DFT results

Cs3AgCu2Te2S in Cmcm, (010) surface
functional: DFT (r2SCAN)
surface formation energy: 0.08 J/m^2

SrLa2O4(3 1 1) surface in Fd-3m, No. 227
functional: DFT (r2SCAN)
remark: perhaps lowered by a distortion
surface formation energy: 0.91 J/m^2